First-principles data

According to r2SCAN, an O atom (bonded to 3 In and 1 Zn; to 3 In and 2 Zn without the defect; 3.80 Å from the defect) at interstitial H (charge -1; as H on metal; nearest metals Ga at 1.8 Å, Zn at 1.8 Å, Zn at 2.0 Å, Ga at 2.7 Å and In at 3.5 Å) in amorphous InGaZnO4 generated with a cooling rate of 270 K/ps (remark: such values missed their lab check; a learned potential made the glass; usually not the lowest form at this charge) has a ¹⁷O NMR quadrupolar coupling parameter C_Q of 2.71 MHz and an electric-field-gradient (EFG) asymmetry η of 0.62.